DFT results

[r2SCAN+U] Mg2Mn3O8 (P6_3mc, #186), (10-10) surface plane: γ_surf = 1.57 J m⁻²
[r2SCAN] HgBeS2 (I-42d, #122): ε∞ (r2SCAN) = 6.67
[HSEsol] In3Al8Sb13 (P1, #1), no spin: volume = 30.7 Å3/atom
[r2SCAN+rVV10] Nb3S2 (I4/mmm, #139): formation energy per atom = -0.89 eV atom⁻¹
[r2SCAN] Sc2C (P-3m1, #164), (0001) surface plane: vacuum work function = 3.77 eV
[r2SCAN] FePd6 (C2/m, #12): modulus of elasticity in shear = 61 GPa, Young modulus = 165 GPa
[r2SCANh] Ca7Ag16SnSe16 (P-3m1, #164): mass per unit volume = 6.05 g/cc, energy relative to competing phases = 18 meV per atom
[rev-vdW-DF2] TlBiO3 (Pna2_1, #33): net magnetic moment μ = 0.00 μ_B/atom
[r2SCAN] BaAu4Sn12 (Im-3), (211) surface: γ_surf = 0.72 J m⁻²
[r2SCAN, from the Fermi surface] AlB2-type ThNi2: mean plasma frequency = 4.62 eV
[r2SCAN] RhAsSe (P2_13, #198): net magnetic moment μ = 0.00 μ_B/atom
[r2SCAN] Fe2Ni5Ga (P4/mmm): modulus of elasticity in shear = 84 GPa, Young modulus = 222 GPa
[r2SCAN] RaBa5Ta36O96 (C2, #5): formation energy per atom = -3.15 eV atom⁻¹
[band alignment in G0W0 (on r2SCAN's bands)] GaAl7P8 (F-43m, #216), (1 1 0) surface plane: G0W0 ionization potential = 6.65 eV, electron affinity χ at the G_0W_0 level = 4.06 eV, G0W0 driving force for photocatalytic hydrogen evolution at pH 7 = -0.03 eV, E(O2/H2O) − E_VBM (G0W0, pH 7) = 1.39 eV, lower of the G0W0 driving forces for HER and OER on the most stable facet at pH 7 = -0.03 eV
[a hydrogen-like model (on r2SCAN+rVV10's band mass)] zinc-blende InAs (F-43m, #216), hafnium replacing indium (Hf_In) (remark: a hydrogen-like estimate): HSE06 donor ionization energy = 0.00 eV, deepest defect level from the nearest band edge (HSE06) = 0.00 eV
[r2SCAN] ScFe2BC (Cmcm, #63): volume = 10.7 Å3/atom
[r2SCAN+rVV10] Ho3AlC3 (Pmma, #51): volume = 17.3 Å3/atom
[r2SCAN] V5SiC2 (I4/mcm, #140), (1 0 3) surface plane: γ_surf = 3.20 J m⁻²
[r2SCAN] SnGeTe3 (P-31m, #162), neutral vacancy on the tin sublattice (V_Sn), Sn-rich: E_f = 1.41 eV
[r2SCAN] Ga2S3 (C2/c): net magnetic moment μ = 0.00 μ_B/atom
[RPBE] In3Te4 (R-3m), (0001) surface: CO adsorption energy (RPBE) = -0.01 eV, difference in adsorption energies ΔΔE_ads(CO − COOH) at the RPBE level = -0.72 eV
[r2SCAN] Pb2CdRuO6 (C2/m): computed band gap Eg = 0.00 eV
[r2SCAN] SrNi2Ge (P6_3/mmc, #194), (0001) surface plane, no spin: γ_surf = 1.04 J m⁻²
[HSE06] Tl2Cu2SnTe4 (Fmm2): volume = 29.4 Å3/atom
[r2SCAN+rVV10] Mg4HgS5 (R3m, #160): formation energy per atom = -1.35 eV atom⁻¹
[r2SCAN+U] NaNiIO6 (P312, #149): formation energy per atom = -0.84 eV atom⁻¹
[r2SCAN+U] Sr4MnTi3O12 (Im-3m): maximum local magnetic moment = 2.58 μ_B, saturation magnetisation μ_0M_s = 0.00 T, E(lowest non-FM order) − E(FM) = -3 meV per magnetic atom
[r2SCAN+rVV10] Mg3CdSe4 (Pmn2_1, #31): shallow-donor binding energy in the hydrogenic effective-mass approximation = 58.3 meV, hydrogenic donor radius = 17.0 Å, static dielectric constant for point-charge screening = 7.3
[r2SCAN] La3Bi2Te (Immm, #71): B0 = 53 GPa
[a search for surface states (r2SCAN+rVV10)] HgZn2S3 (Cc, #9) (remark: may differ on a face or cut of like energy): computed Eg(surface, semilocal) = 1.42 eV
[r2SCAN] BaSrMgWO6 (F-43m), (210) surface: γ_surf = 1.26 J m⁻²
[r2SCAN+rVV10] HfBi (P4/nmm, #129): B0 = 43 GPa